DFT results

r²SCAN run on Li₃PaZr₂Se₆ (lithium protactinium zirconium selenide) (C2/m, No. 12) finished: first-neighbor distance r(Li–Se) = 2.68 Å, first-neighbor distance r(Zr–Se) = 2.73 Å, first-neighbor distance r(Pa–Se) = 2.84 Å